First-principles data

* C9Nb16Y2 in C2/m, middle pair: HSE06 hybrid DFT N(E) within ~0.4 eV of E_F 0.433 states/eV per atom
* Rb2Cd2OSe2 in C2/m, neutral Cd vacancy, 28-atom cell: GAM (remark: doubtful: the moment doesn't fit the electron count, so bands are partly filled on this k-mesh) theoretical max. energy gap near E_F 1.490 eV, theoretical HOMO-LUMO gap 0.000 eV
* AsGeSbSr2 in P-1: PET-OMat-S (machine-learned potential) average volume per atom 32.6 Å³ per atom
* AuPd2Zr2(001) slab in Cmcm, 7.3 Å thick: r²SCAN+D3(BJ)-ATM+SOC WF 3.98 eV